MACE-MPA-0 (machine-learned potential) run on SnGe₄CSi₁₄ in P1 finished: polycrystalline shear modulus in the Voigt-Reuss-Hill approximation = 38.53 GPa, E_Hill = 97.51 GPa, highest Γ-point phonon frequency of the simulation cell = 467.1 cm⁻¹, mixing enthalpy with respect to P1 Ge₂CSi₇ and P1 SnGe₂Si₇ = -4.785 meV/atom, Voigt-Reuss-Hill Poisson ratio ν_VRH = 0.265, empirically estimated Vickers hardness = 5.818 GPa
r²SCAN run on AgInTeSe in Pmm2 finished: polycrystalline shear modulus in the Voigt-Reuss-Hill approximation = 13.57 GPa, E_Hill = 37.08 GPa, mixing enthalpy with respect to P4̄m2 AgInTe₂ and P4̄m2 AgInSe₂ = 13.88 meV/atom, Voigt-Reuss-Hill Poisson ratio ν_VRH = 0.366, longitudinal sound speed in the polycrystalline material = 3.337 km/s, shear sound speed (polycrystalline) = 1.536 km/s
GFN1-xTB (tight binding) run on ordered Al₀.₅Ga₀.₅P₀.₇₅As₀.₂₅ in Amm2 finished: polycrystalline shear modulus in the Voigt-Reuss-Hill approximation = 33.99 GPa, E_Hill = 85.87 GPa, Voigt-Reuss-Hill Poisson ratio ν_VRH = 0.263, empirically estimated Vickers hardness = 5.133 GPa, longitudinal sound speed in the polycrystalline material = 5.572 km/s, shear sound speed (polycrystalline) = 3.160 km/s
PET-OMat-S+D3(BJ) (machine-learned potential) run on ordered In₀.₅Ga₀.₅S₀.₂₅Se₀.₇₅ in P3m1 finished: polycrystalline shear modulus in the Voigt-Reuss-Hill approximation = 16.82 GPa, E_Hill = 42.51 GPa, C11 = 77.30 GPa, C12 = 26.50 GPa, C13 = 11.43 GPa, C33 = 38.10 GPa
MACE-MPA-0 (machine-learned potential) run on ordered Mg₀.₄Zn₀.₄Cd₀.₂O in Cm finished: polycrystalline shear modulus in the Voigt-Reuss-Hill approximation = 36.05 GPa, E_Hill = 97.31 GPa, highest Γ-point phonon frequency of the simulation cell = 536.6 cm⁻¹, mixing enthalpy with respect to Cm Mg₂Zn₃O₅ and Cm Mg₂Cd₃O₅ = 5.500 meV/atom
PBE+D3(BJ) run on ordered In₀.₅Ga₀.₅Se₀.₅Te₀.₅ in P3m1 finished: polycrystalline shear modulus in the Voigt-Reuss-Hill approximation = 15.36 GPa, E_Hill = 38.57 GPa, C11 = 62.23 GPa, C12 = 16.05 GPa, C13 = 13.28 GPa, C33 = 35.83 GPa
SevenNet-0 (machine-learned potential) run on Cs₂PbCdBr₃Cl₃ in Pmmm finished: polycrystalline shear modulus in the Voigt-Reuss-Hill approximation = 8.72 GPa, E_Hill = 23.43 GPa, highest Γ-point phonon frequency of the simulation cell = 225.9 cm⁻¹, Voigt-Reuss-Hill Poisson ratio ν_VRH = 0.343, longitudinal sound speed in the polycrystalline material = 2.941 km/s, shear sound speed (polycrystalline) = 1.439 km/s
GGA-PBE run on SnPbTe₂ (tin lead telluride) in P4/mmm finished: polycrystalline shear modulus in the Voigt-Reuss-Hill approximation = 25.59 GPa, E_Hill = 63.30 GPa, mixing enthalpy with respect to Fm3̄m SnTe and Fm3̄m PbTe = 5.768 meV/atom, Voigt-Reuss-Hill Poisson ratio ν_VRH = 0.237, longitudinal sound speed in the polycrystalline material = 3.241 km/s, shear sound speed (polycrystalline) = 1.903 km/s
SevenNet-l3i5 (machine-learned potential) run on W finished: polycrystalline shear modulus in the Voigt-Reuss-Hill approximation = 90.49 GPa, E_Hill = 248.2 GPa, C11 = 455.5 GPa, C12 = 254.6 GPa, C44 = 84.38 GPa [observed: shear modulus 160.6 GPa (bcc), Young's modulus 390 GPa (fiber), C11 502 GPa (single crystal, 298 K), C12 204.53 GPa (bcc, single crystal, 300 K, adiabatic), C44 151 GPa (bcc, single crystal, 298 K)]
Stillinger-Weber (force field) run on CdHg4ZnSe3Te3 in Cm finished: polycrystalline shear modulus in the Voigt-Reuss-Hill approximation = 19.08 GPa, E_Hill = 50.77 GPa, highest Γ-point phonon frequency of the simulation cell = 283.6 cm⁻¹, mixing enthalpy with respect to Cm Cd₅ZnSe₃Te₃ and Cm Hg₅ZnSe₃Te₃ = -5.537 meV/atom, Voigt-Reuss-Hill Poisson ratio ν_VRH = 0.331, longitudinal sound speed in the polycrystalline material = 3.188 km/s
GFN1-xTB (tight binding) run on ordered In₀.₃₇₅Ga₀.₅Al₀.₁₂₅N in Pm finished: polycrystalline shear modulus in the Voigt-Reuss-Hill approximation = 39.47 GPa, E_Hill = 103.2 GPa, Voigt-Reuss-Hill Poisson ratio ν_VRH = 0.307, empirically estimated Vickers hardness = 5.961 GPa
PET-MAD-S 1.6 (machine-learned potential) run on CdZn₂SeTe₂ in P3m1 finished: polycrystalline shear modulus in the Voigt-Reuss-Hill approximation = 19.75 GPa, E_Hill = 51.74 GPa, C11 = 72.87 GPa, C12 = 28.78 GPa, C13 = 29.60 GPa, C33 = 87.89 GPa
SevenNet-l3i5+D3(BJ) (machine-learned potential) run on BaLa2HfO6 in P21/c finished: polycrystalline shear modulus in the Voigt-Reuss-Hill approximation = 47.64 GPa, E_Hill = 124.6 GPa, Voigt-Reuss-Hill Poisson ratio ν_VRH = 0.308, longitudinal sound speed in the polycrystalline material = 4.962 km/s, shear sound speed (polycrystalline) = 2.614 km/s, Debye temperature from elastic constants = 342.3 K
PET-MAD-S 1.6+D3(BJ) (machine-learned potential) run on Ga₃Al₃AsP₂Sb₃ in P31m finished: polycrystalline shear modulus in the Voigt-Reuss-Hill approximation = 35.38 GPa, E_Hill = 89.90 GPa, highest Γ-point phonon frequency of the simulation cell = 380.6 cm⁻¹, mixing enthalpy with respect to P3m1 GaAlAsSb and P3m1 GaAlPSb = -1.618 meV/atom, Voigt-Reuss-Hill Poisson ratio ν_VRH = 0.271, empirically estimated Vickers hardness = 5.342 GPa
PET-OMat-S (machine-learned potential) run on PdPt₅Ge₃ (palladium platinum germanide) in Amm2 finished: polycrystalline shear modulus in the Voigt-Reuss-Hill approximation = 26.95 GPa, E_Hill = 76.85 GPa
EAM (force field) run on Fe₇Co₅Pt₂ intermetallic in Cmmm (remark: doubtful: it relaxed to a cell whose proportions differ from the given one's by over 8%) finished: polycrystalline shear modulus in the Voigt-Reuss-Hill approximation = 74.06 GPa, E_Hill = 199.1 GPa, highest Γ-point phonon frequency of the simulation cell = 316.9 cm⁻¹
MACE-MPA-0+D3(BJ) (machine-learned potential) run on ordered Cd₀.₂₅Mg₀.₅Zn₀.₂₅O in Amm2 finished: polycrystalline shear modulus in the Voigt-Reuss-Hill approximation = 24.98 GPa, E_Hill = 69.22 GPa, highest Γ-point phonon frequency of the simulation cell = 583.9 cm⁻¹, mixing enthalpy with respect to Amm2 CdZn₃O₄ and Amm2 CdMg₃O₄ = -0.997 meV/atom, Voigt-Reuss-Hill Poisson ratio ν_VRH = 0.386, longitudinal sound speed in the polycrystalline material = 5.512 km/s
MACE-MPA-0 (machine-learned potential) run on Mg₂TiGeO₆ in R3 finished: polycrystalline shear modulus in the Voigt-Reuss-Hill approximation = 82.33 GPa, E_Hill = 210.4 GPa, highest Γ-point phonon frequency of the simulation cell = 684.3 cm⁻¹, mixing enthalpy with respect to R3̄ MgTiO₃ and R3̄ MgGeO₃ = 27.67 meV/atom, Voigt-Reuss-Hill Poisson ratio ν_VRH = 0.278, longitudinal sound speed in the polycrystalline material = 7.932 km/s
SevenNet-l3i5 (machine-learned potential) run on ordered In₀.₂Ga₀.₄Al₀.₄Sb₀.₄As₀.₆ in Cm finished: polycrystalline shear modulus in the Voigt-Reuss-Hill approximation = 23.22 GPa, E_Hill = 60.60 GPa, highest Γ-point phonon frequency of the simulation cell = 322.3 cm⁻¹, mixing enthalpy with respect to Cm InGa₂Al₂Sb₅ and Cm InGa₂Al₂As₅ = 10.91 meV/atom
SevenNet-l3i5 (machine-learned potential) run on Ga₂Al₂GeO₈ in C2/m finished: polycrystalline shear modulus in the Voigt-Reuss-Hill approximation = 85.55 GPa, E_Hill = 217.3 GPa, Voigt-Reuss-Hill Poisson ratio ν_VRH = 0.270, longitudinal sound speed in the polycrystalline material = 7.572 km/s, shear sound speed (polycrystalline) = 4.250 km/s, Debye temperature from elastic constants = 640.5 K
MACE-MPA-0 (machine-learned potential) run on YCd₄SbS₄ in P4/mmm finished: polycrystalline shear modulus in the Voigt-Reuss-Hill approximation = 19.04 GPa, E_Hill = 50.09 GPa, C11 = 93.99 GPa, C12 = 38.61 GPa, C13 = 19.62 GPa, C33 = 71.97 GPa
PET-OMat-S (machine-learned potential) run on TiTa₃NbC₅ (titanium tantalum niobium carbide) in Imm2 finished: polycrystalline shear modulus in the Voigt-Reuss-Hill approximation = 175.3 GPa, E_Hill = 440.1 GPa, Voigt-Reuss-Hill Poisson ratio ν_VRH = 0.255, longitudinal sound speed in the polycrystalline material = 6.919 km/s, shear sound speed (polycrystalline) = 3.967 km/s, Debye temperature from elastic constants = 588.4 K
PBE+D3(BJ) run on WMoSeS3 in P3m1 finished: polycrystalline shear modulus in the Voigt-Reuss-Hill approximation = 46.63 GPa, E_Hill = 112.1 GPa, mixing enthalpy with respect to P6̄m2 WMoSe₄ and P6̄m2 WMoS₄ = -1.827 meV/atom, Voigt-Reuss-Hill Poisson ratio ν_VRH = 0.202
GGA-PBE run on SnSi₂Ge₃ in Pmn2₁ finished: polycrystalline shear modulus in the Voigt-Reuss-Hill approximation = 45.77 GPa, E_Hill = 110.4 GPa, Voigt-Reuss-Hill Poisson ratio ν_VRH = 0.206, empirically estimated Vickers hardness = 6.912 GPa, longitudinal sound speed in the polycrystalline material = 5.267 km/s